formula  space group  case  theory  remark  result
AlN:Mg,W (6.25 and 2.08 cat%, respectively), layered hexagonal structure with the layers fixed flat  -  zero pressure, one Al44Mg3WN48 SQS  HSE06 on r2SCAN+rVV10 geometries  not checked against measurements  highest filled level relative to the wurtzite phase's (aligned at the anions) 0.93 eV; lowest empty level relative to the wurtzite phase's (aligned at the anions) 0.03 eV
amorphous mixed oxide of indium, gallium and zinc in the atomic proportions 1:1:2  -  O atom (bonded to 2 In and 2 Zn; 3.87 Å from the defect) at an O vacancy holding two H (charge +2; as one H on metal and a hydroxyl; the missing O was bonded to 2 In and 2 Zn; nearest metals Zn at 1.9 Å, In at 2.2 Å, In at 2.5 Å, Zn at 2.6 Å and Ga at 3.3 Å)  LAK on r2SCAN geometries  such values missed their lab check; a learned potential made the glass  quadrupole coupling C_Q of ¹⁷O -2.11 MHz
a shorted capacitor of tetragonal (P4mm) PbZr0.5Ti0.5O3 (001) between Rh-ended RhAl(001) electrodes  -  17 cation planes thick, ending in (Zr,Ti)O2, ordered alloy, CsCl-type RhAl strained to fit the film, abrupt single-domain model  TASK on r2SCAN+rVV10 geometries  the same calculation in r2SCAN+rVV10 missed its lab check; the electrode is strained by up to 5.2%; carriers spilled into the film in r2SCAN+rVV10, so barriers and fields reflect a pinned band edge, not the interface; includes any change in the interface's bonding  change in the electron barrier on polarization switching (pointing away from the electrode minus toward it) 1.65 eV
SiC  F-43m  under a constant hydrostatic pressure of 4 GPa, in tension along [100], other stresses relaxed, stress and strain counted from the hydrostatic state  HSE06 on r2SCAN geometries  not checked against measurements  ideal tensile strength (estimated at r2SCAN's peak strain) 112.8 GPa
2×1-reconstructed (100) face of germanium with each row consisting of identically oriented OH–Ge–Ge–H dimers  -  band of the antisymmetric Hf-N stretch of N bonded to two C and Hf (mixed with the rock of CH3 bonded to N; symmetric N-C stretch of CH3 bonded to N; one mode per cell) at the reacting site after the step O-H* + Hf(NMe2)4 → O-Hf(NMe2)3* + HNMe2, computational cell 1.3 nm² in area  rev-vdW-DF2  not checked against measurements; the product may have lower forms  infrared intensity (per cell, field normal to the surface) 1.4 km/mol
RuTi  Pm-3m  Ge on Ti's site  optB86b-vdW on r2SCAN geometries  not checked against measurements  solution energy (against bulk Ge and bulk Ti) 0.42 eV
interstitial boron (B) at the metastable coincident interface between N-terminated WC-type TaN(0001) and Al-terminated θ-CuAl2(001)  -  most stable interstitial site that displaces no host atom, one solute atom per 1.08 nm², matched at 3:15 surface cells, rotated by 15°, TaN strained by 0.1% and -3.7%  r2SCAN  not checked against measurements; an idealized interface, with no sites tried inside the TaN; the clean interface may be only metastable; a lower structure may exist  segregation energy from an interstitial site in bulk CuAl2 (negative if bound) -0.43 eV
bare β-Ga2O3(010)  -  Cl atom (in BCl2; bonded to B, and to Ga of the surface) of reacted BCl3 (split into BCl2 (on Ga and O) and Cl (on Ga)), coverage 0.73 per nm²  r2SCAN ΔSCF on r2SCAN+rVV10 geometries  its lab check passed, but had no case like this; the surface is metastable, as it has a lower form; other products may be lower  core-level Cl 2p3/2 binding energy (from the vacuum level of the adsorbate-free surface, calibrated to one measured line) 205.78 eV
the reaction H2O* + F* → HF* + OH* on Ir(100)  -  -  rev-vdW-DF2  this method missed its lab check; a lower minimum lies just before the saddle; the top lies below the separated reactants or products  activation barrier from the separately adsorbed reactants -0.16 eV
zinc-blende gallium monophosphide  -  nearest-neighbor v_Ga–S_P pair, charge 0, spin 1, about C3v symmetry, nucleus: Ga with 4 P at 2.34 to 2.37 Å, 2.34 Å from the atom with the most spin, mean of 3 alike  r2SCAN on HSE06 geometries  the isotropic part lacks core polarization; in a test radical the isotropic part was over 25% off the all-electron value  isotropic ⁶⁹Ga hyperfine coupling a -21.6 MHz; axial ⁶⁹Ga hyperfine coupling b (A∥ = a + 2b) 0.70 MHz
amorphous mixed oxide of indium, gallium and zinc in the atomic proportions 2:3:1  -  O atom (bonded to 2 In and 1 Zn; 2.57 Å from the defect) at interstitial H (charge -1; as H on metal; nearest metals Ga at 1.7 Å, Zn at 1.8 Å, Ga at 2.7 Å, Ga at 3.1 Å and In at 3.2 Å)  r2SCAN  such values missed their lab check; a learned potential made the glass; usually not the lowest form at this charge; the sign means little, as η is near 1  quadrupole coupling C_Q of ¹⁷O 2.61 MHz; field-gradient asymmetry η 0.96
Re interstitial in a-Ti37Al27C36  -  seeded in the largest open-volume sites and relaxed, site-averaged  r2SCAN  this method missed its lab check; a learned potential made the glass; an estimate, as the glass settled further at some sites; single hops understate the barrier to diffusion  solution energy at the easiest hop's saddle (against bulk Re) 1.42 eV
hexagonal gallium mononitride  -  nearest-neighbor Si_Ga–Mn_Ga pair, charge +1, spin 2, about Cs symmetry, nucleus: Ga with 4 N at 1.93 to 1.95 Å, 3.23 Å from the atom with the most spin, mean of 2 alike  HSE06  the isotropic part lacks core polarization  isotropic ⁶⁹Ga hyperfine coupling a 14.2 MHz; axial ⁶⁹Ga hyperfine coupling b (A∥ = a + 2b) 1.03 MHz
clean C54-TiSi2(001)  -  surface Ti atom (bonded to 8 Si, and to N of the adsorbate; 0.1 Å above the adsorbate-free surface's top heavy atom) beside reacted ZrCp(NMe2)3 (split into C9H17N2Zr (on Si and Ti) and C2H6N (on Ti)), θ = 0.64 nm⁻²  r2SCAN+rVV10  the thin slab distorts; the surface is metastable, as it has a lower form; other products may be lower  shortest bond length Ti-Si 2.64 Å; longest bond length Ti-Si 2.87 Å; bond length Ti-N (to the adsorbate) 2.16 Å
TiN(001)/amorphous HfO2/TiN(001)  -  O vacancy (2.2 Å into the amorphous HfO2 from the electrode's outer plane; nearest its centre are N at 0.1 Å, Hf at 1.9 Å and Hf at 2.1 Å) in a stack  PBEsol on r2SCAN geometries  atoms' shifts narrowly missed their lab check; one small model of the interface; the stack has a lower, rebuilt form; includes a wider rearrangement of the stack; atoms move off their sites  initial-state N 1s binding-energy shift caused by the defect (one atom 0.1 Å from the defect's centre) -0.80 eV; initial-state Hf 4f binding-energy shift caused by the defect (one atom 1.9 Å from the defect's centre) -0.49 eV; initial-state Hf 4f binding-energy shift caused by the defect (one atom 2.1 Å from the defect's centre) -0.31 eV; initial-state Ti 2p binding-energy shift caused by the defect (one atom 2.2 Å from the defect's centre) -0.22 eV; initial-state Hf 4f binding-energy shift caused by the defect (one atom 2.2 Å from the defect's centre) -0.42 eV; initial-state O 1s binding-energy shift caused by the defect (one atom 2.5 Å from the defect's centre) 0.02 eV
scission of W(CH3)6* into W(CH3)5* and CH3* on Si-terminated WSi2 (112) in its tetragonal form, precovered with 14.5 silicon atoms per nm²  -  slab area 1.24 × 10⁻¹⁴ cm² per cell  harmonic transition-state theory on RPBE//rev-vdW-DF2  the search may have missed a lower arrangement of the layer; may be too fast, as any rise to the separated fragments isn't counted  log10 of the reaction probability per collision from the gas (300 °C) -13.0
the gas-phase dissociation BCl2(iPr-amd)⁺ → BCl(iPr-amd) + Cl⁺  -  iPr-amd: N,N'-diisopropylacetamidinato  ωB97M-V//ωB97X-D3(BJ)  not checked against measurements  dissociation energy at 0 K 9.45 eV
AlEt3 adsorbed on hydroxylated bixbyite Y2O3(111), with 3.1 bridging OH per nm²  -  undissociated, 0.52 molecules/nm²  ωB97M-V//r2SCAN+rVV10  not checked against measurements; counts from the monomer, though the vapour can be largely dimers  adsorption energy (negative if bound) -2.94 eV
α-cristobalite SiO2(101) with 4.9 Q3 silanols per nm²  -  etch step (*O)3SiF + HF(g) + HF(g) → (*O)2SiF2 + *OH + HF(g) (HF breaking the Si-O back bond, with a second HF as the proton's relay), periodic surface cell, 1.63 nm² in area  transition-state theory on ωB97M-V//r2SCAN+rVV10  r2SCAN+rVV10 missed its lab check on barriers  log10 of the rate constant of crossing the barrier in s⁻¹ (from the adsorbed state, 25 °C) -12.3; log10 of the rate constant of crossing the barrier in s⁻¹ (from the adsorbed state, 250 °C) -1.9; log10 of the rate constant of crossing the barrier in s⁻¹ (from the adsorbed state, 600 °C) 3.6
Mg in place of one Ni atom 5.2 Å below the ferromagnetic Ni(100) surface  -  -  rev-vdW-DF2  -  height of Mg above the clean surface's top atoms -5.16 Å; displacement of Mg from the lattice site 0.03 Å; distance from Mg to the nearest Ni 2.50 Å; Bader charge of Mg 1.50 e; change in the slab's magnetic moment -1.9 μB; largest displacement of a host atom 0.08 Å
gaseous TaCl2Br  -  name: bromodichlorotantalum  G0W0@ωB97X-D3(BJ)//ωB97X-D3(BJ)  not checked against measurements; a ground state's spin is unsure  binding energy of occupied level 7 (counted from the highest, with levels of like energy grouped) 13.0 eV; binding energy of occupied level 8 (counted from the highest, with levels of like energy grouped) 13.6 eV; binding energy of occupied level 9 (counted from the highest, with levels of like energy grouped) 14.5 eV; binding energy of occupied level 10 (counted from the highest, with levels of like energy grouped) 23.7 eV; binding energy of occupied level 11 (counted from the highest, with levels of like energy grouped) 25.2 eV
interstitial O near the interface of amorphous HfO2 on amorphous InGaZn4O7  -  2.4 Å into the amorphous HfO2 from interface 1, bonded to 3 Hf + 1 O at charge +2, bonded to 4 Hf at charge -2  HSE06  one site in one model; a metastable level; the defect moves or rebonds away from this site; its depth differs with its charge; this method missed its lab check  transition level above valence band of amorphous InGaZn4O7 (+2/+1) 1.87 eV; transition level below conduction band of amorphous InGaZn4O7 (+2/+1) 0.60 eV; transition level above valence band of amorphous HfO2 (+2/+1) 1.69 eV; transition level below conduction band of amorphous HfO2 (+2/+1) 3.86 eV
reaction Ru(CH3C(CH2)CC(CH2)CH3)(dmpd)* → Ru(dmpd)* + CH3C(CH2)CC(CH2)CH3* on Ru(10-11)  -  dmpd: 2,4-dimethylpentadienyl  rev-vdW-DF2  this method missed its lab check; close to its periodic image, so may depend on the cell's size  activation barrier from the adsorbed reactant 0.58 eV
amorphous mixed oxide of indium, gallium and zinc in the atomic proportions 2:1:1  -  O atom (neighbours Ga at 1.84 Å (which has 5 O), In at 2.11 Å (6 O), In at 2.30 Å (6 O), In at 2.39 Å (5 O); 2.74 Å from the defect) at interstitial H (charge -1; as H on metal; nearest metals In at 1.8 Å, Ga at 1.9 Å, Ga at 2.7 Å, Ga at 3.2 Å and In at 3.2 Å)  r2SCAN  such values missed their lab check; a learned potential made the glass; the structure isn't a minimum in HSE06; usually not the lowest form at this charge; includes a lasting rearrangement of the glass  quadrupole coupling C_Q of ¹⁷O -4.14 MHz; field-gradient asymmetry η 0.44